DFT results

compound, space group, theory, result
Cs2SiSe4, "C2/m, No. 12", r²SCAN+rVV10, hole mass (along b) 0.48 m_e; hole mass (at 9° from a) 3.5 m_e; hole mass (at 9° from the normal to the ab plane) 15 m_e
EuNi2Si2N, I4/mmm, r2SCAN, quadrupole coupling size (Ni) 10.9 MHz; highest NQR line (Ni) 5.45 MHz; field gradient Vzz (Si) -0.65 ×10²¹ V/m²; field gradient's asymmetry (Si) 0.02; field gradient Vzz (N) 0.37 ×10²¹ V/m²; field gradient's asymmetry (N) 0.03
Ba2Au3Ga4Si, "P-4m2, No. 115", r2SCAN, unscreened plasma energy of free electrons 4.04 eV; least unscreened plasma energy over polarisations 2.30 eV; lowest plasmon 11.49 eV; plasmonic quality −ε1/ε2 at 633 nm 0.38; sunlight absorbed by an opaque piece 37 %; daylight through a 10 nm film 27 %
VFe3, "Fm-3m, No. 225", r2SCAN, site moments (V) -1.65 μB